DFT results

Calculations on the Σ35 (513)[11-2] symmetric tilt grain boundary in rock-salt MgO with r2SCAN meta-GGA (remark: from thin grains and few k-points, so it can be tenths of an eV off; the two grains' band edges are offset, which narrows the gap) yield a calculated energy gap of 4.10 eV. Calculations on Hf1 O2 [No. 14] (shear along [100] on (011) with the remaining stresses relaxed, baddeleyite cell with a < b < c and β = 100°) with HSE06 on r2SCAN geometries (remark: on a coarse k-mesh that may miss the band edges) yield an E_g at σ_max(r2SCAN) of 5.72 eV. Calculations on the Σ5 (430)/(100)[001] asymmetric tilt grain boundary in diamond-cubic Si with DFT (PBEsol) (remark: from thin grains and few k-points, so it can be tenths of an eV off) yield a calculated energy gap of 0.61 eV. With HSE06 hybrid DFT, we obtain for the Σ99 (771)[1-10] symmetric tilt grain boundary in diamond-cubic Ge (remark: from thin grains and few k-points, so it can be tenths of an eV off; a lower structure may exist; may depend on the cell's size) a calculated energy gap of 0.26 eV, a highest occupied level relative to the bulk valence band maximum of -0.01 eV and a lowest unoccupied level relative to the bulk conduction band minimum of -0.47 eV. Calculations on LiNbO3 [R3c] (LiNbO3-type structure, in uniaxial strain normal to (0001), lateral lattice held) with r2SCAN meta-GGA (remark: on a k-mesh that may miss the band edges) yield a calculated band gap at 0% tensile strain of 4.00 eV, a calculated band gap at 1.2% tensile strain of 4.00 eV, a calculated band gap at 3% tensile strain of 3.99 eV, a calculated band gap at 6% tensile strain of 4.00 eV and a calculated band gap at 9% tensile strain of 4.03 eV. Calculations on an ordered alloy with beryllium at a site fraction x = 1/8 on the gallium sublattice of Ga1 N1 [No. 186] (WZ structure, P3m1 Ga₇BeN₈ cell, charge state q = 0, tension ∥ [0001], other σ_ij = 0) with HSE06 on r2SCAN geometries (remark: on a coarse k-mesh that may miss the band edges) yield an E_LUMO − E_HOMO at the r²SCAN σ_max (0 in case of carrier doping by the impurity) of 0.00 eV. Calculations on As1 Ga1 [No. 216] (under (001)[110] shear, all other stress components relaxed) with r2SCAN meta-GGA (remark: on a k-mesh that may miss the band edges) yield a calculated band gap at 0% shear strain of 0.91 eV, a calculated band gap at 1.4% shear strain of 0.85 eV, a calculated band gap at 3.5% shear strain of 0.75 eV, a calculated band gap at 7% shear strain of 0.57 eV, a calculated band gap at 10.5% shear strain of 0.24 eV and a calculated band gap at 14% shear strain of 0.00 eV. With HSE06 on r2SCAN geometries, we obtain for Al1 As1 [No. 216] (under (111)[112̄] shear, all other stress components relaxed) (remark: on a coarse k-mesh that may miss the band edges) an E_g at σ_max(r2SCAN) of 0.00 eV.